ωB97M-V//ωB97X-D3(BJ) run on the gas-phase dissociative ionization e⁻ + BMeI → BMe + I⁺ + 2 e⁻ (remark: not checked against measurements) finished: thermodynamic energy threshold E_thr at 0 K = 12.59 eV